Calculations on gaseous SbCl3(PMe3)⁻ (doublet, anion of: trichloro(trimethylphosphine)antimony) with ωB97X-D3(BJ) yield a largest Cl-Sb-P angle of 84 degrees.